First-principles data

formula & space group & system & theory & remark & total magnetic moment per cell [μ_B] & maximum local spin moment [μ_B] \\
\hline
La2NCl3 & Ibam & neutral N interstitial, 24-atom cell & PBEsol+D3 & - & 1 & 0.395 \\
gallium monophosphide & No. 156 & point defect $\mathrm{Hg_{Ga}}$, 1/18 substitution & LDA & doubtful & 0.000 & 0.000 \\